When the Rh2O3(II)-type Al2O3 (1 0 0) surface (14.2 Å thick layer) is calculated with DFT-HSE06, the computed E_g (direct) is 5.694 eV. In experiments on bulk Al2O3 (α, R-3c), the band gap is 8.7 eV (single crystal).
We ran WC on a freestanding sheet of ordered MoS1.5Se0.5 and found that its VBM depth below vacuum is 5.67 eV.
When Ga substituting for Si (8-fold site) in C49 TiSi2 (space group Cmcm) (under +1.5% of biaxial strain in the (010) plane, 6.25% Ga) is calculated with DFT-PBE, the N(E) within ~0.4 eV of E_F is 0.297 states/eV per atom.
We ran DFT-r2SCAN on SnSiGe2O8 (space group P-1) and found that its m_h* (harmonic average over directions) is 1.351 mₑ and its ΔH_mix relative to SnGe3O8 (C2/m) and SnSi3O8 (C2/m) is 10.38 meV atom⁻¹.